First-principles data

Q: What does r²SCAN+rVV10 shifted to the HSE06 gap give for RbPaCl5 (C2/c)?
A: The n (λ = 589 nm, E at 18° to c) is 1.67, the refractive index along the b axis at 589 nm is 1.73 and the principal refractive index at 589 nm (43° from a) is 1.73.

Task: estimate the r²SCAN+U shifted to the HSE06 gap result for TaNiBiO6 (P4_2nm, No. 102).
Answer: ordinary index no at 589 nm (E ⊥ c) 2.40 and c-axis refractive index at 589 nm 2.57